A neutral nickel vacancy defect (13-fold site) in Ni7Cu2 (P-62m) (Cu-rich case, periodic cell with 27 atoms) was studied in PBEsol, where its E_f equals 1.65 eV.
Within WC, a neutral Mg-on-Ni antisite in MgRh2Ni (I-4m2) (32-atom cell, from the pure elements) (remark: doubtful: it includes the strain energy of another functional's geometry) is found to have an E_f of -0.12 eV.
Within MACE-MPA-0 (machine-learned potential), a neutral barium vacancy defect in Ba4Ga (I4/m) (Ga-rich case, periodic cell with 25 atoms) is found to have an E_f of 0.61 eV.
Neutral hydrogen at an interstitial site in SrCuTeO6 (P312) (27-atom supercell, referenced to the pure elements) was studied in r2SCAN (remark: doubtful: the cells may differ in a second way, such as a distortion that only some of them made, so their differences needn't come from the stated change), where its E_f equals -2.01 eV.
Within BEEF-vdW, neutral copper on the zirconium site in ZrTiMoCu (F-43m) (32-atom supercell, referenced to the pure elements) is found to have an E_f of 1.18 eV.
A neutral S-on-Se antisite in SnPtS3Se (Cm) (36-atom cell, from the pure elements) was studied in HSE06+D3(BJ) (remark: doubtful: it includes the strain energy of another functional's geometry), where its E_f equals -0.20 eV.
Neutral cesium on the potassium site in Cs2KInBr4 (P2/m) (32-atom supercell, referenced to the pure elements) was studied in r2SCAN (remark: doubtful: it includes the strain energy of another functional's geometry), where its E_f equals 0.13 eV.
A neutral iridium vacancy defect (12-fold site) in Y2HfIr3 (P4/mmm) (24-atom supercell, referenced to the pure elements) was studied in r2SCAN+SOC (remark: doubtful: it includes the strain energy of another functional's geometry), where its E_f equals 1.43 eV.
Neutral platinum on the copper site (next to 8 Cu, 3 Ni and 1 Pt) in PtNiCu6 (C2/m) (32-atom supercell, referenced to the pure elements) was studied in PBEsol, where its E_f equals -0.22 eV.
A neutral silicon vacancy defect (site 2 of 2) in SrLaRu2Si2 (P4mm) (24-atom supercell, referenced to the pure elements) was studied in r2SCAN+SOC, where its E_f equals 3.74 eV.
A neutral C interstitial in Nb2VSi2 (P4/mbm) (30-atom cell, from the pure elements) was studied in MS-B86bl (remark: doubtful: it includes the strain energy of another functional's geometry), where its E_f equals 0.27 eV.
Within r2SCAN, neutral scandium on the yttrium site in Y2Sc3InN6 (P2/m) (24-atom supercell, referenced to the pure elements) is found to have an E_f of -0.49 eV.